Computed values

PET-OMat-S (machine-learned potential) gives GeSnSeTe (#166) an average volume per atom of 27.4 Å³/atom.